| formula | space group | case | method | remark | result | measured |
|---|---|---|---|---|---|---|
| InGaAl4P6 | #156 | - | PBE0@PBE | - | computed minimum direct band gap 3.010 eV | - |
| MnVO2F2 | Ama2 | - | PBE+U | - | ΔHf -2.7 eV/atom | - |
| B19 TiAu martensite | - | - | PBE | - | ΔHf -0.4 eV/atom | - |
| ZrTa3Si4 | #25 | - | PBE | - | density of electronic states g(E) within roughly 0.2 eV on either side of the Fermi level 0.466 states/eV per atom | - |
| NiCdGe8 | C222 | - | r2SCAN | - | density of electronic states g(E) within roughly 0.2 eV on either side of the Fermi level 0.370 states/eV per atom | - |
| MgScGaO4 | #160 | under uniaxial strain of +4.5% in the [0001] direction, other dimensions fixed | PBE | - | computed minimum direct band gap 2.815 eV | - |
| ordered GaP0.75As0.25 | #115 | ε_biax = -0.8% in the (001) plane | r2SCAN+D3(BJ) | - | strain energy per atom 1.246 meV atom⁻¹; average in-plane stress (tensile positive) -1.198 GPa | - |
| HfSiO4 | #113 | - | r2SCANh | - | computed band gap Eg 4.6 eV | HfSiO4 (amorphous): band gap 6.0 eV |
| Co3Ni2Si10 | #71 | - | LDA | - | computed band gap Eg 0.0 eV | - |
| NaFeAs | P4/nmm | - | MACE-MPA-0 (machine-learned potential) | - | mean atomic volume 17 Å^3/atom | - |
| GaAl2InO6 | #8 | ε_biax = +2% in the (001) plane | HSE06@PBE | - | computed band gap Eg 3.7 eV | - |
| ordered CdS0.5Se0.5 | #160 | +3.6% shear, axes [11-20] and [0001] | SevenNet-l3i5 (machine-learned potential) | - | strain energy per atom 1.507 meV atom⁻¹; tangential stress 0.476 GPa | - |
| ordered AlSe0.5S0.5 | #187 | - | PET-MAD-S 1.6+D3(BJ) (machine-learned potential) | - | elastic constant C44 3.70 GPa | - |
| Ru4Ir3 | #156 | under uniaxial strain of +1.5% in the [11-20] direction, other dimensions fixed | PBEsol | - | strain energy per atom 5.779 meV atom⁻¹; axial stress under uniaxial loading (tensile positive) 9.106 GPa | - |
| zinc-blende CdS | #216 | +3% biaxial (111) strain at constant perpendicular cell length | PBE | doubtful | static εr 12 | unstrained CdS (P63mc): static permittivity 8.7 (300 K) |
| cubic SrHfO3 | - | - | LDA | doubtful | hole effective mass (harmonic mean over directions) 1.176 m_e | - |
| WCo2Al | #225 | antiferromagnetic order between adjacent (110) planes | PBEsol | - | mean atomic volume 12 Å^3/atom | - |
| TiPt3Si4 | #6 | - | PBEsol | doubtful: it includes the strain energy of another functional's geometry | ΔHf -0.7 eV/atom | - |
| 19H-SiC | - | - | GFN1-xTB (tight binding) | - | computed band gap Eg 2.3 eV | SiC (6H, P63mc): band gap 3.03 eV (300 K) |
| ZnCl2 | - | 2D sheet | LDA | - | electron affinity χ 3.2 eV | - |
| In2GaAlN4 | #156 | - | PBE | - | G_VRH 70.02 GPa; E_Hill 181.0 GPa; elastic constant C11 241.0 GPa; elastic constant C12 96.38 GPa; elastic constant C13 87.01 GPa | - |
| ilmenite-type LiNbO3 | R-3 | - | PBEsol | - | hole effective mass (harmonic mean over directions) 1.798 m_e | - |
| GeSi2N4 | #6 | external pressure of 15 GPa | GFN1-xTB (tight binding) | - | mean atomic volume 11 Å^3/atom | - |
| ordered GeS0.5Se0.5 | - | 2D sheet, -2.4% in-plane biaxial strain | revTPSS | - | ionization energy 4.4 eV | - |
| BaNi2AsSb | I4mm | - | PBE | - | density of electronic states g(E) within roughly 0.2 eV on either side of the Fermi level 0.699 states/eV per atom | - |
| Nb3NiZn | I4mm | -1.6% uniaxial strain along [100] | PBE | - | density of electronic states g(E) within roughly 0.2 eV on either side of the Fermi level 0.712 states/eV per atom; strain energy per atom 1.656 meV atom⁻¹; axial stress under uniaxial loading (tensile positive) -1.919 GPa | - |
| MgPb3O4 | #107 | - | rev-vdW-DF2 | - | effective mass of electrons 0.49 m_e | - |
| ordered Sc0.5Al0.5N | #123 | - | PBEsol | - | mean atomic volume 10 Å^3/atom | - |
| MnO2 | #102 | -3% biaxial (001) strain at constant perpendicular cell length | PBE | - | effective mass of electrons 1.22 m_e | - |
| TiTaGeSi3 | #5 | external pressure of 1.5 GPa | PBEsol | - | mean atomic volume 14 Å^3/atom | - |
| GaP | #166 | - | HSEsol | - | computed band gap Eg 1.4 eV | GaP (cubic, F-43m): band gap 2.26 eV (300 K) |
| AgTaP2 | #166 | - | TPSS | - | density of electronic states g(E) within roughly 0.2 eV on either side of the Fermi level 0.344 states/eV per atom; mean carrier speed at the Fermi energy 3.983 10⁵ m/s | - |